Computed values

With r²SCAN+rVV10, we obtain for a Cl atom (bonded to 3 Mo of the surface; one of 3 alike) of reacted SiCl4 (split into ClSi (on Mo) and 3 × Cl (on Mo)) on bare Mo(110) surface (surface coverage 0.89 nm⁻²) (remark: other products may be lower) a length of the shortest bond from chlorine to surface molybdenum of 2.45 angstrom, a maximum Cl–Mo bond distance to the substrate of 2.62 angstrom and a vertical position with respect to the top non-H surface atom prior to adsorption of 2.0 angstrom.